Relaxed structures from a DFT study of S on Te's site at the Te core of the 30° Shockley partial in CdTe (F-43m)

They can include metastable forms and reference structures, such as a clean host or a free molecule. Learned potentials proposed many of the starting structures, and made any amorphous part.

The defect in the dipole's cell (Cd288STe287, charge +3), relaxed in r2SCAN:
576
Lattice="24.8616 -22.7179 1.0841 23.4425 22.7179 -1.3517 0 0 18.5481" pbc="T T T"
Cd 33.172 11.867 -0.7
Te 14.409 10.848 -0.633
Te 30.516 10.882 -0.573
Te 19.822 7.069 -0.456
Te 27.888 7.077 -0.454
Cd 30.544 8.052 -0.54
Te 22.48 10.849 -0.483
Cd 17.096 11.782 -0.533
Cd 25.156 11.8 -0.498
Te 17.122 14.638 -0.543
Te 25.172 14.641 -0.48
Cd 19.815 15.567 -0.476
Cd 27.845 15.606 -0.54
Te 27.904 18.445 -0.457
Cd 27.96 4.244 -0.35
Cd 22.503 8.007 -0.433
Te 19.885 18.417 -0.399
Cd 22.579 19.377 -0.395
Te 25.303 3.285 -0.314
Te 30.87 -0.52 -0.125
Cd 17.366 0.472 -0.102
Cd 25.494 0.455 -0.133
Cd 33.481 0.509 -0.132
Te 14.687 -0.471 0.012
Te 28.42 -4.281 0.072
Cd 31.1 -3.36 0.117
Cd 23.001 -3.318 0.052
Te 36.613 -4.213 0.21
Cd 14.942 -3.289 0.239
Te 33.913 -8.06 0.262
Cd 36.591 -7.095 0.338
Cd 12.348 -6.991 0.509
Te 12.26 -4.154 0.529
Cd 39.322 -3.381 0.606
Te 9.712 -8.025 0.683
Cd 7.136 -3.302 0.788
Te 47.62 -0.497 0.829
Te 7.418 -0.468 0.874
Te 39.588 -0.503 0.9
Cd 44.964 0.473 0.902
Cd 4.737 0.478 1.016
Te 4.933 3.307 1.324
Cd 39.957 4.375 1.305
Cd 7.646 4.222 1.352
Te 39.932 7.18 1.368
Te 7.685 7.069 1.473
Cd 37.225 0.756 1.558
Te 37.256 3.511 1.626
Cd 34.538 8.122 1.607
Te 34.528 10.938 1.606
Cd 10.384 7.974 1.675
Cd 13.065 11.804 1.674
Te 13.131 3.221 1.764
Te 15.771 7.052 1.79
Te 31.901 7.107 1.773
Te 18.444 10.845 1.792
Te 26.497 10.854 1.82
Cd 21.128 11.783 1.832
Cd 29.165 11.812 1.751
Te 21.152 14.63 1.842
Te 29.161 14.648 1.777
Cd 23.832 15.583 1.839
Cd 15.809 4.201 1.898
Cd 31.938 4.283 1.865
Te 23.861 7.069 1.89
Cd 18.455 7.996 1.854
Cd 26.532 8.017 1.862
Te 23.898 18.427 1.921
Cd 26.576 19.404 1.867
Te 21.269 3.295 1.982
Te 29.311 3.279 1.973
Cd 23.945 4.232 1.995
Te 18.8 -0.478 2.19
Te 26.858 -0.506 2.189
Te 34.864 -0.507 2.198
Cd 21.47 0.465 2.17
Cd 29.513 0.453 2.176
Cd 24.426 -18.454 2.431
Te 24.369 -4.264 2.37
Cd 18.972 -3.306 2.411
Cd 27.048 -3.34 2.376
Cd 13.328 0.412 2.351
Te 21.738 -19.417 2.502
Te 24.485 -15.617 2.523
Cd 27.172 -14.674 2.506
Te 27.184 -11.832 2.53
Te 29.853 -8.06 2.506
Te 21.775 -8.029 2.515
Cd 24.455 -7.101 2.479
Te 16.307 -4.255 2.539
Te 32.49 -4.279 2.45
Cd 35.179 -3.375 2.492
Cd 19.177 -14.616 2.602
Te 19.143 -11.793 2.63
Cd 21.825 -10.862 2.554
Cd 29.874 -10.91 2.557
Cd 16.393 -7.084 2.625
Cd 32.538 -7.14 2.568
Te 35.252 -11.883 2.676
Te 37.94 -8.047 2.673
Cd 13.755 -10.83 2.78
Te 13.713 -8.003 2.788
Cd 40.637 -7.146 2.856
Te 40.694 -4.281 2.922
Cd 11.041 -3.214 2.939
Cd 8.382 -7.105 3.019
Cd 43.406 -3.359 3
Te 8.407 -4.279 3.11
Te 43.597 -0.51 3.202
Cd 8.649 0.491 3.248
Cd 40.982 0.519 3.22
Te 3.339 -0.473 3.322
Cd 0.67 0.475 3.413
Te 41.193 3.324 3.609
Te 8.958 3.3 3.711
Cd 38.59 8.1 3.697
Te 11.152 -0.566 3.816
Te 35.903 7.204 3.913
Cd 33.17 11.833 3.938
Cd 11.694 4.119 4.015
Cd 35.857 4.406 3.959
Te 11.722 6.99 4.007
Te 14.403 10.838 4.005
Cd 14.397 7.979 4.094
Cd 30.542 8.037 4.095
Te 30.511 10.866 4.062
Cd 17.089 11.776 4.104
Cd 25.151 11.795 4.14
Te 17.116 14.632 4.094
Cd 27.828 15.598 4.099
Te 17.226 3.287 4.234
Te 33.286 3.309 4.191
Te 19.824 7.074 4.182
Te 27.885 7.071 4.18
Cd 22.506 8.008 4.204
Te 22.475 10.849 4.154
Te 25.157 14.636 4.158
Cd 19.806 15.564 4.159
Te 19.869 18.414 4.235
Te 27.873 18.438 4.185
Cd 22.557 19.378 4.238
Te 25.307 3.283 4.319
Cd 19.905 4.237 4.289
Cd 27.964 4.239 4.285
Te 22.849 -0.488 4.489
Te 30.863 -0.523 4.512
Cd 17.551 0.472 4.547
Cd 25.514 0.453 4.496
Cd 33.476 0.504 4.505
Te 25.744 -19.411 4.748
Cd 28.439 -18.461 4.726
Te 20.346 -4.259 4.717
Te 28.414 -4.281 4.706
Cd 23.018 -3.32 4.681
Te 14.914 -0.509 4.659
Cd 20.438 -18.433 4.824
Te 28.505 -15.62 4.824
Cd 23.157 -14.654 4.842
Cd 25.838 -10.885 4.844
Te 25.803 -8.044 4.803
Cd 20.429 -7.092 4.833
Cd 28.489 -7.127 4.816
Te 36.615 -4.21 4.847
Cd 31.095 -3.362 4.753
Te 20.474 -15.602 4.914
Cd 31.201 -14.696 4.872
Te 23.153 -11.818 4.872
Te 31.221 -11.846 4.884
Te 33.912 -8.054 4.9
Te 17.756 -8.038 4.924
Cd 15.011 -3.324 4.894
Cd 17.801 -10.866 4.956
Cd 33.912 -10.917 4.983
Cd 36.592 -7.092 4.975
Te 15.121 -11.8 5.068
Cd 12.407 -7.153 5.166
Te 12.379 -4.337 5.21
Cd 39.324 -3.378 5.241
Te 9.724 -8.062 5.319
Cd 7.097 -3.298 5.429
Te 47.593 -0.495 5.444
Te 39.596 -0.5 5.536
Cd 44.941 0.476 5.528
Te 7.239 -0.46 5.572
Cd 4.586 0.494 5.697
Cd 39.956 4.375 5.944
Te 4.891 3.317 5.979
Cd 7.6 4.247 6.02
Te 39.927 7.181 6.014
Te 7.668 7.086 6.126
Cd 37.229 0.751 6.196
Cd 34.534 8.097 6.245
Te 34.528 10.911 6.245
Te 37.255 3.508 6.264
Cd 10.376 7.971 6.304
Cd 13.062 11.804 6.31
Te 13.115 3.176 6.399
Te 15.762 7.031 6.424
Te 31.895 7.094 6.412
Te 18.435 10.835 6.429
Cd 29.16 11.794 6.386
Te 29.147 14.627 6.409
Cd 15.805 4.18 6.522
Cd 31.936 4.272 6.504
Te 23.865 7.072 6.527
Cd 18.446 7.986 6.492
Cd 26.536 8.013 6.499
Te 26.491 10.847 6.456
Cd 21.119 11.775 6.47
Te 21.136 14.622 6.479
Cd 23.815 15.574 6.478
Cd 26.533 19.39 6.503
Te 21.289 3.299 6.615
Te 29.307 3.274 6.612
Cd 23.961 4.238 6.631
Te 23.862 18.418 6.557
Te 18.917 -0.49 6.848
Te 26.852 -0.506 6.835
Te 34.864 -0.508 6.835
Cd 29.509 0.447 6.817
Cd 21.568 0.478 6.82
Te 24.367 -4.262 7.011
Cd 27.047 -3.341 7.015
Cd 13.572 0.426 6.974
Te 21.726 -19.415 7.137
Cd 24.411 -18.446 7.065
Cd 27.165 -14.667 7.14
Te 29.85 -8.057 7.144
Cd 24.453 -7.101 7.118
Te 32.488 -4.277 7.088
Cd 35.178 -3.376 7.129
Cd 19.041 -3.32 7.052
Te 24.477 -15.61 7.158
Cd 19.174 -14.618 7.242
Te 27.179 -11.826 7.166
Cd 21.821 -10.861 7.192
Cd 29.87 -10.907 7.198
Te 21.771 -8.027 7.158
Cd 32.535 -7.138 7.207
Te 16.393 -4.306 7.167
Te 35.249 -11.886 7.313
Te 19.138 -11.794 7.275
Te 37.938 -8.048 7.309
Cd 16.434 -7.133 7.266
Cd 13.783 -10.946 7.418
Te 13.783 -8.129 7.429
Cd 40.635 -7.146 7.494
Cd 8.373 -7.156 7.644
Te 40.691 -4.281 7.56
Cd 11.068 -3.526 7.574
Cd 43.402 -3.357 7.64
Te 8.37 -4.325 7.732
Te 43.601 -0.508 7.844
Cd 8.398 0.523 7.944
Cd 40.984 0.519 7.861
Te 3.22 -0.484 7.982
Cd 0.571 0.487 8.057
Te 41.189 3.324 8.25
Te 11.011 -0.683 8.27
Te 8.969 3.28 8.346
Cd 38.593 8.095 8.355
Cd 35.858 4.402 8.599
Te 11.717 6.98 8.634
Te 35.904 7.2 8.556
Te 14.4 10.835 8.639
Cd 33.166 11.812 8.575
Cd 11.726 4.113 8.674
Cd 14.394 7.975 8.725
Cd 30.541 8.028 8.735
Te 30.505 10.856 8.7
Cd 17.086 11.774 8.741
Te 17.112 14.631 8.732
Cd 27.817 15.574 8.734
Te 33.286 3.308 8.831
Te 19.829 7.079 8.817
Te 27.883 7.068 8.82
Cd 22.511 8.009 8.841
Te 22.472 10.847 8.791
Cd 25.149 11.787 8.778
Te 25.145 14.627 8.793
Cd 19.803 15.562 8.799
Te 27.834 18.411 8.811
Te 17.243 3.298 8.859
Cd 19.923 4.244 8.918
Cd 27.965 4.237 8.926
Te 19.863 18.413 8.876
Cd 22.551 19.378 8.886
Te 25.307 3.283 8.961
Cd 33.477 0.503 9.143
Te 15.02 -0.551 9.223
Te 22.855 -0.484 9.173
Te 30.863 -0.522 9.152
Cd 17.638 0.499 9.158
Cd 25.521 0.454 9.153
Te 28.412 -4.28 9.347
Cd 23.032 -3.317 9.332
Te 25.716 -19.405 9.389
Cd 28.406 -18.44 9.374
Te 25.801 -8.042 9.443
Te 20.361 -4.258 9.387
Cd 31.094 -3.361 9.391
Cd 20.433 -18.43 9.465
Te 28.492 -15.605 9.466
Cd 23.154 -14.652 9.482
Cd 31.19 -14.69 9.529
Te 23.15 -11.815 9.511
Te 31.218 -11.841 9.527
Cd 25.835 -10.884 9.484
Te 33.911 -8.057 9.536
Cd 20.437 -7.093 9.486
Cd 28.487 -7.126 9.456
Te 36.614 -4.212 9.484
Cd 15.086 -3.377 9.494
Te 20.471 -15.6 9.555
Cd 17.8 -10.867 9.607
Cd 33.911 -10.92 9.62
Te 17.764 -8.038 9.596
Cd 36.591 -7.094 9.613
Te 15.123 -11.806 9.754
Cd 12.432 -7.321 9.773
Te 12.5 -4.502 9.769
Cd 39.323 -3.379 9.881
Te 9.717 -8.083 9.953
Cd 7.055 -3.357 10.058
Te 47.583 -0.496 10.122
Te 7.057 -0.51 10.197
Te 39.597 -0.502 10.176
Cd 44.933 0.473 10.182
Cd 4.442 0.533 10.334
Te 4.886 3.329 10.609
Cd 39.956 4.375 10.589
Cd 7.618 4.222 10.668
Te 39.93 7.18 10.668
Cd 37.231 0.752 10.837
Te 7.67 7.063 10.767
Te 37.256 3.508 10.906
Cd 10.377 7.959 10.94
Cd 34.538 8.107 10.885
Te 34.531 10.923 10.888
Cd 13.061 11.798 10.947
Te 13.185 3.236 11.026
Cd 29.166 11.803 11.025
Te 29.16 14.638 11.041
Te 11.063 -0.681 11.099
Cd 31.938 4.278 11.144
Te 15.779 7.072 11.058
Te 31.899 7.1 11.053
Cd 18.467 8.006 11.129
Cd 26.535 8.016 11.139
Te 18.444 10.851 11.066
Te 26.497 10.852 11.094
Cd 21.128 11.783 11.11
Te 21.143 14.629 11.118
Cd 23.823 15.577 11.119
Cd 26.547 19.389 11.147
Cd 15.862 4.233 11.157
Te 23.864 7.072 11.166
Te 23.873 18.419 11.197
Te 21.279 3.301 11.257
Te 29.31 3.278 11.253
Cd 23.953 4.237 11.27
Te 18.848 -0.472 11.537
Te 26.858 -0.504 11.486
Te 34.865 -0.507 11.473
Cd 13.689 0.471 11.48
Cd 21.512 0.477 11.485
Cd 29.514 0.451 11.46
Cd 24.401 -18.443 11.714
Te 24.371 -4.262 11.663
Te 32.488 -4.278 11.724
Cd 19.032 -3.301 11.704
Cd 27.05 -3.339 11.658
Te 21.718 -19.416 11.778
Te 24.474 -15.608 11.799
Cd 27.16 -14.665 11.79
Te 27.178 -11.824 11.806
Cd 21.823 -10.861 11.836
Cd 29.869 -10.907 11.842
Te 29.85 -8.057 11.782
Te 21.775 -8.027 11.809
Cd 24.456 -7.1 11.762
Cd 32.536 -7.138 11.843
Te 16.376 -4.272 11.844
Cd 35.177 -3.375 11.766
Cd 19.175 -14.615 11.886
Te 35.249 -11.896 11.947
Te 19.14 -11.791 11.926
Te 37.938 -8.053 11.946
Cd 16.416 -7.104 11.916
Cd 11.088 -3.481 11.973
Cd 13.777 -10.898 12.094
Te 13.76 -8.076 12.134
Cd 40.634 -7.149 12.133
Te 40.69 -4.284 12.199
Cd 8.383 -7.127 12.28
Te 8.401 -4.294 12.34
Cd 43.402 -3.361 12.285
Cd 8.522 0.484 12.397
Te 43.598 -0.513 12.496
Cd 40.983 0.516 12.504
Te 3.243 -0.489 12.674
Cd 0.594 0.485 12.729
Te 41.191 3.32 12.891
Te 9.042 3.226 12.952
Cd 38.591 8.116 13
Cd 35.86 4.411 13.238
Te 35.905 7.21 13.197
Cd 33.175 11.857 13.21
Cd 11.778 4.115 13.323
Te 11.726 6.982 13.269
Te 14.403 10.839 13.278
Te 30.518 10.878 13.339
Cd 14.399 7.98 13.369
Cd 30.545 8.048 13.373
Te 22.48 10.85 13.429
Cd 17.09 11.777 13.382
Cd 25.156 11.797 13.415
Te 17.117 14.633 13.371
Te 25.167 14.638 13.429
Cd 19.808 15.563 13.44
Cd 27.84 15.598 13.369
Te 27.896 18.436 13.438
Te 17.222 3.297 13.506
Te 33.289 3.314 13.47
Te 19.827 7.073 13.456
Te 27.889 7.076 13.459
Cd 22.508 8.009 13.48
Te 19.874 18.413 13.516
Cd 22.566 19.374 13.529
Te 25.305 3.286 13.599
Cd 19.905 4.234 13.562
Cd 27.962 4.244 13.563
Te 22.836 -0.484 13.817
Te 30.87 -0.52 13.791
Cd 17.421 0.473 13.811
Cd 25.503 0.457 13.792
Cd 33.482 0.508 13.781
Te 14.748 -0.47 13.918
Te 25.727 -19.405 14.025
Cd 28.422 -18.449 14.024
Te 28.417 -4.279 13.987
Te 20.343 -4.248 14.039
Cd 31.098 -3.36 14.029
Cd 23.018 -3.316 13.976
Cd 20.433 -18.432 14.108
Te 28.498 -15.612 14.107
Cd 23.156 -14.653 14.126
Cd 25.838 -10.884 14.125
Te 25.806 -8.043 14.083
Cd 20.427 -7.083 14.127
Cd 28.49 -7.124 14.094
Te 36.613 -4.213 14.12
Cd 14.975 -3.299 14.108
Te 20.474 -15.602 14.196
Cd 31.2 -14.705 14.175
Te 31.222 -11.854 14.163
Te 23.155 -11.818 14.151
Cd 17.798 -10.846 14.25
Te 33.912 -8.059 14.171
Te 17.751 -8.017 14.244
Cd 36.591 -7.095 14.249
Cd 33.911 -10.922 14.254
Te 15.121 -11.782 14.412
Cd 12.381 -7.042 14.408
Te 12.318 -4.215 14.396
Cd 39.322 -3.382 14.519
Te 9.727 -8.036 14.589
Cd 7.118 -3.286 14.689
Te 7.357 -0.466 14.803
Te 39.594 -0.505 14.815
Te 47.594 -0.501 14.778
Cd 44.943 0.472 14.828
Cd 4.697 0.473 14.936
Te 4.935 3.303 15.232
Cd 39.958 4.377 15.226
Cd 7.67 4.161 15.289
Te 39.934 7.182 15.302
Te 7.691 7.023 15.392
Cd 37.232 0.756 15.473
Te 37.258 3.512 15.542
Cd 34.54 8.131 15.52
Te 34.53 10.949 15.523
Cd 10.38 7.966 15.571
Cd 13.062 11.802 15.585
Te 13.134 3.192 15.69
Te 15.768 7.043 15.697
Te 31.904 7.113 15.688
Te 18.445 10.842 15.703
Te 26.503 10.858 15.732
Cd 21.128 11.782 15.745
Cd 29.17 11.821 15.661
Te 29.172 14.656 15.681
Cd 15.806 4.191 15.802
Cd 31.938 4.289 15.78
Te 23.864 7.07 15.803
Cd 18.452 7.992 15.765
Cd 26.534 8.021 15.775
Te 21.155 14.63 15.754
Cd 23.836 15.582 15.753
Te 23.91 18.426 15.832
Cd 26.592 19.397 15.775
Te 21.268 3.296 15.896
Te 29.311 3.283 15.888
Cd 23.944 4.233 15.907
Te 18.765 -0.467 16.148
Te 26.859 -0.503 16.116
Te 34.869 -0.506 16.111
Cd 21.442 0.466 16.105
Cd 29.513 0.456 16.093
S 10.961 -0.674 16.167
Cd 13.22 0.371 16.232
Te 24.371 -4.264 16.298
Cd 18.963 -3.297 16.335
Cd 27.049 -3.338 16.295
Te 21.729 -19.418 16.415
Cd 24.414 -18.45 16.353
Te 24.48 -15.614 16.438
Cd 27.165 -14.669 16.429
Te 27.183 -11.828 16.443
Te 29.854 -8.058 16.418
Te 21.777 -8.027 16.441
Cd 24.457 -7.101 16.398
Te 32.492 -4.279 16.361
Cd 35.18 -3.375 16.403
Cd 19.178 -14.612 16.522
Cd 21.826 -10.86 16.472
Cd 29.872 -10.906 16.473
Cd 16.383 -7.055 16.548
Cd 32.54 -7.14 16.48
Te 16.29 -4.224 16.461
Te 35.25 -11.891 16.582
Te 19.145 -11.789 16.557
Te 37.939 -8.049 16.583
Cd 13.752 -10.8 16.715
Te 13.704 -7.97 16.739
Cd 11.018 -3.093 16.74
Cd 40.635 -7.147 16.77
Te 40.693 -4.283 16.836
Cd 8.392 -7.085 16.914
Cd 43.407 -3.362 16.92
Te 8.421 -4.258 16.99
Te 43.598 -0.514 17.133
Cd 8.929 0.401 17.136
Cd 40.983 0.514 17.14
Te 3.351 -0.481 17.26
Cd 0.683 0.474 17.345
Te 41.197 3.318 17.524
Te 9.045 3.228 17.619
Cd 38.585 8.134 17.62
Te 35.905 7.216 17.827
Cd 11.741 4.168 17.946
Cd 35.86 4.417 17.871
Te 11.731 7.023 17.911
Cd 14.412 7.989 18.004
Te 17.207 3.296 18.146
Te 33.29 3.316 18.103
Cd 19.894 4.229 18.2
Te 22.825 -0.487 18.417
Cd 28.451 -18.466 18.638
Te 20.325 -4.25 18.647
Te 25.753 -19.411 18.656
Cd 20.44 -18.435 18.742
Te 28.511 -15.625 18.736
Te 25.809 -8.046 18.717
Cd 28.493 -7.125 18.729
Te 20.478 -15.605 18.828
Cd 23.16 -14.656 18.761
Cd 31.209 -14.704 18.778
Te 31.224 -11.854 18.792
Te 23.159 -11.82 18.785
Cd 25.842 -10.886 18.76
Cd 20.419 -7.083 18.752
Cd 33.914 -10.924 18.891
Cd 17.794 -10.841 18.873
Te 17.741 -8.012 18.85
Te 15.111 -11.763 19.007
